DFT results

## layer of atomic O on the Si-terminated MnP-type RhSi(011) surface, axes b < a < c, 5.1 O atoms/nm²
rev-vdW-DF2 results
remark: this method missed its lab check on pure metals; metastable, as a structure with a displaced host atom lies lower
per-O average adsorption energy relative to gaseous H$_2$O minus gaseous H$_2$, negative if exothermic: -0.15 eV

## layer of atomic O on the Mo/Si-terminated tetragonal MoSi2(110) surface, oxygen coverage 5.6 nm⁻²
r2SCAN+rVV10 on rescaled rev-vdW-DF2 geometries results
remark: the same calculation in rev-vdW-DF2 missed its lab check on pure metals
per-O average adsorption energy relative to gaseous H$_2$O minus gaseous H$_2$, negative if exothermic: -0.96 eV